Simulation summary

Calculations on the reaction O-WCl4* + GeH4 → O-WHCl3* + GeH3Cl (ligand swap with a co-reactant; following O-H* + WCl5 → O-WCl4* + HCl; the grafted W is bonded to one O and one OH of the surface) on α-cristobalite SiO2(101) with 4.9 single silanols per nm² (1.63 nm² cell) with transition-state theory on r2SCAN+rVV10 (remark: not checked against measurements) yield a log10(rate/s⁻¹) per free site from the gas at 1 Torr, 100 °C of -7.2, a log10(rate/s⁻¹) per free site from the gas at 1 Torr, 200 °C of -5.0, a log10(rate/s⁻¹) per free site from the gas at 1 Torr, 300 °C of -3.6, a log10(rate/s⁻¹) per free site from the gas at 1 Torr, 400 °C of -2.5, a log k (base 10, s⁻¹) referenced to the adsorbed state, T = 100 °C of -0.8 and a log k (base 10, s⁻¹) referenced to the adsorbed state, T = 200 °C of 1.9. With LAK on r2SCAN geometries, we obtain for an In atom (with a share of the trapped electrons; neighbours O at 2.22, 2.33 and 2.38 Å; nearest metal Zn at 3.20 Å; 1.74 Å from the defect) at an O vacancy (charge 0; the missing O was bonded to 2 In and 1 Zn; nearest metals In at 1.7 Å, Zn at 2.0 Å, In at 2.2 Å, In at 3.1 Å and Zn at 3.8 Å) in amorphous InZnO_x (In/Zn = 1/1) (remark: such values missed their lab check, which had only other elements; a learned potential made the glass) a ¹¹⁵In C_Q of -257 MHz and an asymmetry ηQ of the quadrupole coupling tensor of 0.58. With HSE06 on r2SCAN+rVV10 geometries, we obtain for an m-Hf0.5Zr0.5O2 (110) slab in vacuum (P21/c, 8 cation layers) (alternating Hf and Zr planes, 3 O replaced by NH per 38 Å² cell on each surface) (remark: this method missed its lab check; sensitive to the arrangement of H; the k-mesh can miss a band edge) a mean bulk-based ionization potential (IP) of the top and bottom surfaces of 6.00 eV. Calculations on the transition state of the gas-phase protolysis SiH3N(CH3)2 + HCOOH → SiH2(N(CH3)2)(OCHO) + H2 (singlet reaction channel) with ωB97X-D3(BJ) yield a magnitude of the imaginary wavenumber of 762 cm⁻¹, an additional inter-reactant Si–H bond distance of 2.20 angstrom, a Mayer bond order of the additional Si–H bond between the two reactants of 0.14 and a Hirshfeld charge of the first reactant fragment of 0.07 e. With optB88-vdW//r2SCAN+rVV10, we obtain for the reaction MoOF4 → MoOF3* + F* on model native oxide of Cu: Cu2O(100), bridging OH coverage 5.6 per nm² (surface cell area 1.43 nm²) (remark: r2SCAN+rVV10 missed its lab check on barriers; a lower path may exist) an ETS − E(separated reactants) of -0.40 eV. Calculations on gas-phase SbHBr2 fragmenting into SbHBr and atomic bromine with CCSD(T)//ωB97X-D3(BJ) (remark: not checked against measurements) yield a dissociation energy at 0 K of 2.68 eV. With transition-state theory on r2SCAN+rVV10, we obtain for the reaction MoOCl4 → MoOCl3* + Cl* at a full inhibitor layer of aniline (bound by aniline → C6H6N* + ½ H2; 4.5 per nm²) on bare TiN(100) (1.78 nm² cell, gas at 10 Pa) (remark: not checked against measurements; an unconfirmed saddle; its electronic state is in doubt; the adsorbed precursor is ionized, so this holds only at about one per cell; the top may be a constrained point on the way into the layer; with estimated vibrations) a log₁₀ of the Arrhenius prefactor for the surface reaction starting from the adsorbed state, in s⁻¹, at 400 °C of 10.9 and a decadic logarithm of the rate coefficient in s⁻¹ for reaction out of the adsorbed state at 400 °C of 4.3. With rev-vdW-DF2, we obtain for SiCl4* on Ru(0001) a d_min(Cl–Ru), adsorbate Cl to surface Ru of 2.65 angstrom and a d_max(Cl-Si) within the adsorbate of 2.06 angstrom. Calculations on an In atom (with a share of the trapped electrons; neighbours O at 2.10, 2.12, 2.13 and 2.42 Å; nearest metal In at 2.67 Å; 2.7 Å from the defect) at interstitial H (charge -1; as a hydroxyl; nearest metals Zn at 2.5 Å, Ga at 2.6 Å, Zn at 2.6 Å, Zn at 2.6 Å and In at 2.7 Å) in amorphous In-Ga-Zn oxide (In:Ga:Zn = 3:1:2) with HSE06 ΔSCF on r2SCAN geometries (remark: not checked against measurements; a learned potential made the glass; it may ionize in a larger cell; metals trap two of the electrons, and in HSE06 such forms are almost never as stable as charge +1; includes a lasting rearrangement of the glass; without the cell's charged background, about 0.2 eV higher per unit of positive charge) yield an In 3d core-level shift (CLS) from the mean In binding energy in the pristine film of -0.15 eV. Calculations on the Si + Sn system (two neutral atoms in free space) (lowest-energy electronic solution found, vs. two non-interacting atoms) with scalar-relativistic MP2 (remark: not checked against measurements; the basis may hold a barely bound electron too tightly) yield a two-body interaction energy at 0.45 Å separation of 1772.4 eV. Calculations on the gas-phase dissociation Si(OMe)2(OtBu) → Si(OMe)2 + OtBu with PBE0-D3(BJ)//ωB97X-D3(BJ) (remark: not checked against measurements) yield a dissociation energy at 0 K of 2.87 eV. With ωB97X-D3(BJ), we obtain for gaseous LaCp2⁺ (singlet, cation of: bis(cyclopentadienyl)lanthanum) a shortest centre–ligand La–C bond distance of 2.691 angstrom, a maximum La–C distance (central atom to ligand) of 2.752 angstrom and a ∠(Cp_cent–La–Cp_cent) of 129 degrees. Calculations on the reaction [C4H10N]H* + HfCp(NMe2)3 → [C4H10N]Hf(C5H5)(NMe2)2* + HNMe2 (HfCp(NMe2)3 = (cyclopentadienyl)tris(dimethylamido)hafnium) at a full inhibitor layer of butylamine (bound by BuNH2 → C4H11N*; 1.7 per nm²) on non-crystalline Si3N4 with 4.3 surface NH2 and 4.3 surface NH per square nanometer (surface cell area 1.16 nm²) with rev-vdW-DF2//r2SCAN+rVV10 (remark: not checked against measurements; an unconfirmed saddle; its edge-sharing tetrahedra may be unusually reactive; one patch of a glass that a learned potential made; other bonds change too; the slab has a lower form) yield an ETS − E(separated reactants) of 0.12 eV and an energy barrier with respect to the adsorbed state of 1.06 eV. With one-shot HSE06 on r2SCAN+rVV10 orbitals and geometries, we obtain for a substrate-free ZrO2 film with a thickness of 8 cation layers, cut parallel to the (101) plane of the polar Pca21 crystal (P ∥ c, OH⁻(ads) on the P+ face and H⁺(ads) on the P− face, 2 of each per 37 Å² cell) (remark: not checked against measurements) a polymorph energy of the bulk from which the slab was cut, measured from the monoclinic (P21/c) bulk of 62.4 meV per cation. Calculations on the aqueous cleavage of the Si-O bond of Si(OH)3-OB(OH)2 (a cluster model of borosilicate glass) by OH⁻ (3 further explicit waters, etchant at 1 mol/L, associative path) with r2SCAN-D4/SMD//B3LYP-D4 (remark: this method missed its lab check) yield a ΔGRC relative to isolated reactants (T = 25 °C) of -33.6 kJ/mol, a ΔG‡(TS1) vs. separated reactants (Si–O formation + H transfer, 25 °C) of 23.4 kJ/mol, a ΔG of the adduct intermediate with respect to the separate reactants at 25 °C of -2.8 kJ/mol, a ΔG‡(TS2) with respect to the separated reactants for Si–O bond scission at 25 °C of 14.9 kJ/mol and a Gibbs free energy of the product complex relative to the separated reactants at 25 °C of -33.4 kJ/mol. Calculations on the 4-formula-unit SrTiO3 perovskite supercell with 1 Y substituted for Ti and 1 F for O (most favorable arrangement found, cell and ions relaxed, space group P1, referred to pseudo-cubic axes a ≤ b ≤ c) with LDA (remark: not checked against measurements; the cell is polar, so this may be a frozen ferroelectric's response; omits the quantum motion that keeps real SrTiO3 non-polar; includes local shifts around the defects) yield an ionic dipole moment per unit volume from formal charges of 11.9 μC cm⁻². Calculations on substitutional nitrogen next to substitutional gold in elemental silicon-I (charge 0, spin 1, about C3v symmetry, nucleus: Si with 4 Si at 2.35 to 2.36 Å, 7.7 Å from the atom with the most spin, mean of 6 alike) with PBEsol on HSE06 geometries (remark: the ground state is unsure; the isotropic part lacks core polarization) yield an isotropic hyperfine constant a(²⁹Si) of -3.77 MHz and a b(²⁹Si) (A∥ = a + 2b) of -1.21 MHz. With ωB97X-D3(BJ), we obtain for gaseous WCl4(NH2)⁻ (triplet, anion of: amidotetrachlorotungsten) a shortest centre–ligand W–Cl bond distance of 2.316 angstrom, a maximum W–Cl distance (central atom to ligand) of 2.406 angstrom, a distance between W and N of 1.912 angstrom, a smallest Cl–W–Cl bond angle of 91 degrees, a widest angle at tungsten between two W–Cl bonds of 174 degrees and a smallest ∠(Cl–W–N) of 87 degrees. Calculations on substitutional N on the O site in amorphous In-Zn-O (In:Zn = 5:1) (O site with Zn–O = 1.93 Å and In–O = 2.10, 2.14 Å before defect formation, EF = E_CBM, chemical potentials from ½N2 and ½O2) with HSE (remark: a learned potential made the glass; not checked against measurements, and a related check on crystals missed; one site in one model) yield a formation energy of the defect in the +1 charge state of 4.24 eV and a formation energy of the defect in the -1 charge state of 4.58 eV. Calculations on layered hexagonal (held flat) GaN with In on 33.3% of the cation sites (stress-free, one quasi-random Ga32In16N48 cell) with GGA-PBEsol (remark: not checked against measurements) yield a ΔE relative to wurtzite of 405.5 meV per formula unit. With r2SCAN-D4//ωB97X-D3(BJ), we obtain for the gas-phase ion-pair formation e⁻ + Sb(vinyl)Cl2 → SbCl2⁻ + C2H3⁺ + e⁻ (remark: not checked against measurements; a ground state's spin is unsure) a 0 K thermochemical threshold energy of 9.62 eV. Calculations on substitutional silicon on the zinc site next to substitutional sodium on the zinc site in wurtzite zinc monoxide (charge +1, atom: O with 1 Si at 1.63 Å, 2 Zn at 2.07 to 2.09 Å and 1 Na at 2.26 Å, 1.6 Å from the defect) with PBEsol ΔSCF on r2SCAN geometries (remark: such values missed their lab check) yield a change in oxygen 1s binding energy from its perfect-crystal value of 1.30 eV. Calculations on H abstraction from HCOOH* by Me-amd* yielding HCOO* and HMe-amd* on the (111) surface of iridium (HMe-amd: N,N'-dimethylacetamidine, Me-amd: N,N'-dimethylacetamidinate) with harmonic transition-state theory on optB88-vdW//rev-vdW-DF2 (remark: the same calculation in rev-vdW-DF2 missed its lab check on barriers) yield a log10 of the forward rate constant in s⁻¹ at 200 °C, per site at unit coverages of 8.9, a log10 of the forward rate constant in s⁻¹ at 300 °C, per site at unit coverages of 9.4, a log10 of the forward rate constant in s⁻¹ at 400 °C, per site at unit coverages of 9.8 and a log10(k_rev/s⁻¹) at 300 °C, per site at unit coverages of 8.4. With LAK ΔSCF on r2SCAN geometries, we obtain for an O atom (neighbours Ga at 1.85 Å (which has 4 O), In at 2.12 Å (4 O), In at 2.17 Å (6 O)) in amorphous InGaO_x (In/Ga = 3/1) (quenched, defect-free, sample ID 2) (remark: not checked against measurements; a learned potential made the glass) an O 1s core-level shift (CLS) from the mean O binding energy in the pristine film of 0.36 eV.